Q: What does PW6B95-D3(BJ)//ωB97X-D3(BJ) give for the oxidative addition RhCl(CO)2(g) + CH3CH2I(g) → Rh(C2H5)ClI(CO)2(g) (remark: the same calculation in ωB97M-V missed its lab check on activation energies; backside and radical paths weren't searched)?
A: The H(TS) − H(separated reactants) at 298 K on the singlet (S = 0) surface is 2.4 kJ/mol.

Q: What does PBE0-D3(BJ)//ωB97X-D3(BJ) give for the gas-phase reaction Si(CH3)3(N(CH3)2) + SiF(OSiH3)3 → SiF(CH3)3 + Si(OSiH3)3(N(CH3)2) (second reactant: a molecular model of a fluoride; surface modeled: silica) (remark: not checked against measurements)?
A: The H(TS) − H(separated reactants) at 298 K on the singlet (S = 0) surface is 75.6 kJ/mol.